Calculated properties

compound; symmetry; system; method; remark; result
PtAu3; C2/m; -; HSE; -; V/N 16.9 A^3/atom
Zn6HgSe3Te4; R3m; -; HSE; -; "calculated lowest direct band-gap energy E_dir 0.616 eV; harmonic mean of the directional hole effective masses 0.286 m0"
TiMo5Si4; P4/mmm; -; HSE; -; V/N 14.2 A^3/atom
Sn2Ge3; Imma; -; PET-OMAD-S (machine-learned potential); -; θD from the mean sound velocity 234.3 K
NaCaP; F-43m; -; DFT-LDA; -; "GH 25.54 GPa; Hill-averaged Young's modulus 64.00 GPa; C11 83.35 GPa; C12 23.05 GPa; C44 22.86 GPa"
Zr2RuZn; P4/mmm; -; HSE; doubtful; avg. Fermi velocity vF 4.197 10⁵ m/s
Nb2W2CN; I-4m2; -; r²SCAN; -; formation energy per atom -0.46 eV atom⁻¹
Ti3ZnC; P6_3/mmc; -; PET-OMat-S (machine-learned potential); -; bulk modulus 115 GPa
TiPt2Se5Te; Cm; at a pressure of 1.5 GPa; r2SCAN+D3(BJ); -; lowest zone-center optical phonon frequency (negative if imaginary) 40.63 cm^-1
PtCoZnGa; F-43m; -; HSE03; not the ground state; V/N 13.9 A^3/atom
AgTlGeSe4; I-4; -; PET-OMat-S (machine-learned potential); -; bulk modulus 26 GPa
CoPdSi; F-43m; -; GGA-PBEsol; -; calculated band gap 0.00 eV
rhombohedral BiFeO3; R3c; +2% (10-10) biaxial strain; MS-B86bl; -; calculated lowest direct band-gap energy E_dir 1.643 eV
Ta6AgAu3; Amm2; -; optB88-vdW; doubtful: it includes the strain energy of another functional's geometry; mixing energy relative to Ta3Au2 and Ta3Ag2 in the I4/mmm structure -5.277 meV/atom
Ta2NbSe6H3; Cm; -; rev-vdW-DF2; doubtful; conduction-band effective mass 0.59 m0
Zr4InB2Se; P-6m2; constrained to the Zr4InC2Se lattice; r²SCAN; -; N(E) within ~0.2 eV of EF 0.427 states/eV per atom
ZnTiGa2; P4/mmm; -; HSE; -; lowest zone-center optical phonon frequency (negative if imaginary) 152.0 cm^-1
ordered Mg0.6Zn0.4Te; I-4m2; -; HSE; -; lowest zone-center optical phonon frequency (negative if imaginary) 35.39 cm^-1
ordered Mg0.75Zn0.25O; P4/mmm; -1.5% uniaxial strain parallel to [100]; vdW-DF-cx; -; calculated band gap 2.77 eV
anti-CdI2-type Ta2C; -; applied [11-20]–[1-100] shear of +2.4%; WC; doubtful; avg. Fermi velocity vF 4.010 10⁵ m/s
YTaAs; I4/mmm; -; HSEsol; without LO-TO splitting; highest optical phonon frequency at Γ 229 cm^-1
Li2GaAlSe2S2; C2; constrained to the Li2InAlSe2S2 lattice; HSE; -; calculated lowest direct band-gap energy E_dir 2.872 eV
Cu3Ag3Al2; P-62m; constrained to the Au3Ag3Al2 lattice; HSE; -; N(E) within ~0.2 eV of EF 0.223 states/eV per atom
Ge3C; P3m1; -; GGA-PBEsol; without LO-TO splitting; highest optical phonon frequency at Γ 753 cm^-1
LaAlGe; I4_1md; -; GGA-PBEsol; -; N(E) within ~0.2 eV of EF 0.197 states/eV per atom
V3Cr5; P4/mmm; -; GGA-PBEsol; -; V/N 11.7 A^3/atom
Sc3VO4Cl4; Fmm2; -; r2SCAN+D3(BJ)-ATM; -; net magnetization 0.17 μB/atom
Ca2Cd2SiGe; Imma; -; AM05; doubtful; N(E) within ~0.4 eV of EF 0.259 states/eV per atom
NaLiAu2Pb2Te4; P2; -3% uniaxial strain along [100]; GLLB-SC; -; calculated band gap 1.57 eV
Zr2CTe; P6_3/mmc; -; GGA-PBEsol; -; "lowest zone-center optical phonon frequency (negative if imaginary) 93.90 cm^-1; phonon-limited basal-plane resistivity at 300 K 13.62 micro-ohm cm; phonon-limited electrical resistivity ρc at 300 K 18.53 micro-ohm cm; e-ph coupling constant 0.159; mean free path of electrons at 300 K 18.89 nm"
TiBC; P6_3/mmc; -; TASK; -; calculated band gap 0.00 eV
LaPt2Zn2; P4/mmm; -; HISS; -; N(E) within ~0.2 eV of EF 0.372 states/eV per atom